Computed values

| Compound | Symmetry | Theory | Result |
|---|---|---|---|
| HgCd<sub>2</sub>Se<sub>3</sub> | P2<sub>1</sub>, no. 4 | HSE06 | calculated largest energy gap near the Fermi level 0.953 eV; calculated E<sub>LUMO</sub> − E<sub>HOMO</sub> 0.953 eV |
| AgBa<sub>2</sub>B<sub>2</sub>S<sub>6</sub> | C2/m, no. 12 | PET-OMAD-S (machine-learned potential) | V/N 22.3 Å³ per atom |